Computed values

formula; symmetry; functional; result
Al₃Ge₂RhScY₂; Amm2, no. 38; DFT (r2SCAN); "number of electrons in occupied 3p states per Al atom 2.2; centre of gravity of the occupied Al 3p states with respect to the Fermi energy -3.64 eV; number of electrons in occupied 4s states per Ge atom 1.3; centre of gravity of the occupied Ge 4s states with respect to the Fermi energy -9.31 eV; number of electrons in occupied 4p states per Ge atom 3.1; centre of gravity of the occupied Ge 4p states with respect to the Fermi energy -3.18 eV"
Nb₄RhW₃; Pmmm, no. 47; DFT (r2SCAN); "CIELAB lightness L* 84; CIELAB a* 1; CIE 1976 b* coordinate 7; C* 7"